DFT results

GaIn7P5As3 (P3m1), neutral vacant indium site (VIn) (site 2 of 7), 48-atom supercell, referenced to the pure elements by r2SCAN+SOC (remark: doubtful: it includes the strain energy of another functional's geometry) → formation energy E_f 3.82 eV
TbIr2Si2 (P4/nmm) by DFT (PBEsol) → magnetization M 1.21 μ_B/atom
RhKSe2 (R-3m) by DFT (PBEsol) → formation energy per atom -0.73 eV atom⁻¹
AuCuLaGe2 (I-4m2) by DFT (r2SCAN) → unit-cell parameter a 4.317 angstrom, cell length c 10.48 angstrom, calculated density 9.260 g cm⁻³, mean distance to the closest neighbouring atom 2.681 angstrom, shortest interatomic distance 2.496 angstrom
Pt2Au (I4/mmm), (110) surface, 7.9 Å film by hybrid DFT (HSE06) → computed E_g 0.00 eV
Pd7Pt3 (100) surface (C2/m), 6.9-Å-thick slab by DFT (LDA) → work function 5.09 eV
Fe3Ge (Pm-3m), beryllium-for-germanium substitution (BeGe), site fraction 1/8 by DFT (PBEsol) → N(E) within ~0.4 eV of E_F 0.802 states/eV per atom, degree of spin polarisation around E_F -47.42 %, M_tot per cell 51.69 μB, maximum local spin moment 2.239 μB
Ti2RuRh (Fm-3m), neutral Ti vacancy, 32-atom cell, from the pure elements by r2SCAN+rVV10 → formation energy E_f 2.08 eV
Al2PSb (Pmc21), lead-for-aluminum substitution (PbAl) (site 2 of 2), site fraction 1/16 by hybrid DFT (HSE06) (remark: doubtful: it includes the strain energy of another functional's geometry) → ΔE_sub 1.87 eV
Ta4NbMo5 (P4/mmm) by DFT (r2SCAN) → N(E) within ~0.2 eV of E_F 0.676 states/eV per atom
AgAuBaGe2 (I-4m2), neutral vacant gold site (VAu), 25-atom supercell, referenced to the pure elements by hybrid DFT (HSE06) (remark: doubtful: it includes the strain energy of another functional's geometry) → formation energy E_f 1.23 eV
LN-type ZnSnO3, substitutional Re on the Sn site, 1/8 substitution by r2SCAN+D3(BJ) → ΔE_sub 1.70 eV
Ti3Ba2Se8 (110) surface (C2/m), 6.6-Å-thick slab by MACE-MPA-0 (machine-learned potential) → surface energy σ 0.18 J/m2
La5PSb4 (001) surface (I4/mmm), 15.9-Å-thick slab by DFT (r2SCAN) → N(E) within ~0.2 eV of E_F 0.086 states/eV per atom
Sn3SrBa4O12 (Im-3m) by MS1 → N(E) within ~0.4 eV of E_F 0.780 states/eV per atom
Sn4PtIr3La2 (P-4m2), neutral interstitial platinum (Pt_i), 30-site supercell by DFT (r2SCAN) → maximum change in position of a host atom 0.465 angstrom